Calculated properties

## low-cristobalite SiO₂(101) carrying 4.9 single silanol (≡Si–OH) sites per nm², etch step (*O)SiF2(CH3) + HF(g) + NH3(g) → *OH + NH3(g) + SiF3(CH3)(g) (HF breaking the last Si-O back bond, with NH3 as the proton's relay), 1.63 nm² supercell
HSE06-D3(BJ)//r2SCAN+rVV10 with a CCSD(T) cluster correction results
remark: not checked against measurements; a proton is already shared or passed in the adsorbed state
energy change on co-adsorbing the two unreacted molecules (negative means bound): -1.51 eV

## hydroxylated m-HfO₂(1̄11) (2.3 terminal OH and 2.3 μ-OH per nm²), band of the O-H stretch of hydrogen-bonded OH bonded to two Hf (the higher in wavenumber of 2 such; one mode per cell) at the reacting site after the step O-H* + O-Hf(OH)3* → (O)2Hf(OH)2* + H2O (earlier: HfCl4 binds at O-H and loses Cl as HCl, then H2O replaces the grafted group's Cl with OH, releasing HCl (three times)), 1.3 nm² supercell
r2SCAN+rVV10 results
remark: such values missed their lab check in r2SCAN+rVV10; the product may have lower forms; rough for a hydrogen-bonded group
anharmonic wavenumber estimated from a Morse potential: 3442 cm^-1